DFT results

At the r²SCAN level, Mg2BN2Br in C2/c shows a Mg-site Vzz of -3.65 ×10²¹ V/m², a Mg-site field-gradient asymmetry parameter of 0.95, a size of the Mg NMR quadrupolar coupling CQ of 17.6 MHz, a highest Mg NQR frequency of 4.68 MHz, a B-site Vzz of -4.01 ×10²¹ V/m² and a B-site field-gradient asymmetry parameter of 0.03.
According to r²SCAN, KTl2SbF6 in P21/c has an average volume per atom of 19.9 A^3/atom.
At the r²SCAN level, ordered MnGa0.25Al0.75 in Pmmm shows an enthalpy of formation of -0.30 eV atom⁻¹.
At the r2SCAN+rVV10 level, GaSb3Se6 in Cmc21 shows an average volume per atom of 28.9 A^3/atom.
According to r²SCAN, intermetallic Mg6In5Bi in Immm has a bare Drude plasma energy of 7.63 eV, a minimum principal-axis bare plasma energy ħω_p,min of 7.12 eV, a lowest volume plasmon energy Ep of 11.58 eV, a plasmonic quality factor −ε1/ε2 at 633 nm of 1.1, a solar absorptance of an opaque sample of 18 % and a visible light transmittance of a 10 nm film of 17 %.
According to r²SCAN, intermetallic YRh2PdGa4 in R-3m has a ⟨V_Bader⟩(Y) of 16.5 Å³, a ⟨V_Bader⟩(Rh) of 19.5 Å³, a ⟨V_Bader⟩(Pd) of 15.7 Å³ and a ⟨V_Bader⟩(Ga) of 15.3 Å³.
At the r²SCAN level, the magnesium rhodium osmium oxide MgRhOsO6 in P42nm shows an ab-plane hole mass of 3.0 m0 and an effective hole mass along the crystallographic c axis of 2.9 m0.
According to r²SCAN, Sc6Ga5Al in Immm has a plasma frequency of 3.52 eV, a root mean square (RMS) electron velocity on the Fermi surface of 4.77 ×10⁵ m/s, a ρλ of 21.8 ×10⁻¹⁶ Ω m², a lowest free-carrier plasma energy of 3.37 eV, a maximum plasma frequency of 3.60 eV and a best-axis ρλ of 21.2 ×10⁻¹⁶ Ω m².
At the r²SCAN level, the vanadium cobalt germanide VCoGe in F-43m shows an enthalpy of formation of -0.38 eV atom⁻¹.
According to r2SCAN+rVV10, C19H15N3O in P-1 has an enthalpy of formation of 0.02 eV atom⁻¹.
According to r2SCAN+rVV10, intermetallic SrTi3Bi4 in Fmmm has a L* (CIELAB colour) of 75, an a* value of 3, a CIELAB b* of 5 and a CIELAB chroma C* of 6.
At the r2SCAN+U+rVV10 shifted to the HSE06 gap level, the rubidium silver manganese bromide RbAgMnBr6 in P312 shows a refractive index perpendicular to the c axis at 589 nm of 1.94 and a refractive index along the c axis at 589 nm of 1.83.
At the r2SCAN+U level, LaFeTeO6 in P-31c shows an average Bader charge of La of 2.32 e, an average Bader charge of Fe of 1.94 e, an average Bader charge of Te of 3.44 e and an average Bader charge of O of -1.28 e.
At the r²SCAN level, intermetallic La2Co3Al9 in C2/c shows an average volume per atom of 16.6 A^3/atom.
According to r2SCAN+rVV10, TlScTe2 in R-3m has an electron effective mass m* of 0.87 m0.
According to r2SCAN shifted to the HSE06 gap, the lithium protactinium plutonium oxide Li2PaPuO6 in R-3 has a lowest photon energy with direct absorption coefficient α_dir ≥ 1 μm⁻¹ of 2.99 eV, a calculated absorption onset energy minus bandgap of 0.10 eV, a lowest photon energy with direct absorption coefficient α_dir ≥ 10 μm⁻¹ of 4.49 eV, a direct contribution to the absorption coefficient at 589 nm of 0.00 per μm and a maximum theoretical PV efficiency for a 0.5-micrometer-thick absorber (direct absorption only) of 3.1 %.
At the r²SCAN level, the yttrium tungsten nitride YWN2 in Pnma shows a stiffness matrix element C11 of 511 GPa, a stiffness matrix element C12 of 109 GPa, a stiffness matrix element C13 of 106 GPa, a stiffness matrix element C22 of 458 GPa, a stiffness matrix element C23 of 138 GPa and a stiffness matrix element C33 of 508 GPa.
According to r2SCAN + SOC, PdTe2O5 in C2/c has a valence-band spin-splitting energy of 0.00 meV, a linear-in-k valence-band spin-splitting parameter of 0.00 eV Å, a conduction-band spin splitting of 0.00 meV and a spin-splitting strength α in the conduction band of 0.00 eV Å.
According to r²SCAN, ordered CaAu2In0.5Ga1.5 in P-4m2 has a bare Drude plasma energy of 5.68 eV, a minimum principal-axis bare plasma energy ħω_p,min of 4.61 eV, a lowest volume plasmon energy Ep of 10.99 eV, a plasmonic quality factor −ε1/ε2 at 633 nm of 0.53, a solar absorptance of an opaque sample of 29 % and a visible light transmittance of a 10 nm film of 27 %.
At the r2SCAN+rVV10 level, the mercury arsenide HgAs2 in P-3m1 shows a bandgap pressure coefficient αP of -495 meV/GPa, a calculated ∂Eg/∂(ln V) of 10.8 eV, a calculated slope of the minimum direct gap vs. ln(V/V0) of 3.57 eV and a bulk modulus (K) of 21.8 GPa.
According to r2SCAN+rVV10, C30H22Cl2CuN2O12 in P-1 has a size of the Cu NMR quadrupolar coupling CQ of 57.2 MHz, a highest Cu NQR frequency of 29.7 MHz, a Cl-site Vzz of 1.17 ×10²¹ V/m², a Cl-site field-gradient asymmetry parameter of 0.47, a size of the Cl NMR quadrupolar coupling CQ of 2.32 MHz and a highest Cl NQR frequency of 1.20 MHz.
According to r²SCAN, Y3Zn2In2 in C2/m has a L* (CIELAB colour) of 72, an a* value of 7, a CIELAB b* of 9 and a CIELAB chroma C* of 11.
According to r²SCAN, the potassium sodium tantalum oxide KNa2TaO4 in I-42m has an enthalpy of formation of -2.46 eV atom⁻¹.
According to r²SCAN, Y2Cu2Ge3 in Cmcm has a G of 67.9 GPa, a Young modulus of 167 GPa, a Poisson's ratio σ of 0.23, a density ρ of 6.83 g/cm^3, a bulk modulus (K) of 102 GPa and a universal anisotropy index A^U of 0.12.
At the r2SCAN+rVV10 level, Ta2VS6 in C2/m shows a Ta 5d electron count per atom (filled states) of 3.6, a V 3d electron count per atom (filled states) of 3.8, a V 3d-band center vs. EF (occupied states) of -1.97 eV, a S 3p electron count per atom (filled states) of 4.5 and a S 3p-band center vs. EF (occupied states) of -3.54 eV.
According to r²SCAN, TlCeO(PO4) in C2/c has a distance between the nearest phosphorus and oxygen atoms of 1.54 Å, a distance between the nearest cerium and oxygen atoms of 2.10 Å and a distance between the nearest thallium and oxygen atoms of 2.61 Å.
According to r2SCAN+U shifted to the HSE06 gap, Cs3SrNi2F9 in P-3m1 has a lowest photon energy with direct absorption coefficient α_dir ≥ 1 μm⁻¹ of 6.72 eV, a calculated absorption onset energy minus bandgap of 0.32 eV, a lowest photon energy with direct absorption coefficient α_dir ≥ 10 μm⁻¹ of 6.77 eV, a direct contribution to the absorption coefficient at 589 nm of 0.00 per μm and a maximum theoretical PV efficiency for a 0.5-micrometer-thick absorber (direct absorption only) of 0.0 %.
According to r²SCAN, Ba12SrCa3Ru8O36 in P-3m1 has an average volume per atom of 14.9 A^3/atom.
According to r2SCAN+rVV10, C22H16O in P-1 has a ⟨V_Bader⟩(C) of 10.5 Å³, a ⟨V_Bader⟩(H) of 6.5 Å³ and a ⟨V_Bader⟩(O) of 17.2 Å³.
According to r²SCAN, the barium palladium phosphide Ba3Pd4P4 in C2/m has a NN P–P separation of 2.30 Å, a distance between the nearest palladium and phosphorus atoms of 2.45 Å and a distance between the nearest barium and palladium atoms of 3.29 Å.
At the r²SCAN level, intermetallic Sr2IrZn3 in Fmmm shows an Ir 5d electron count per atom (filled states) of 8.8, an Ir 5d-band center vs. EF (occupied states) of -1.88 eV, a Zn 3d electron count per atom (filled states) of 10 and a Zn 3d-band center vs. EF (occupied states) of -7.44 eV.
At the r²SCAN level, intermetallic Ca3Zn4Al7 in C2/m shows a wavelength of the reflectance dip of 620 nm and a dip reflectance of 61 %.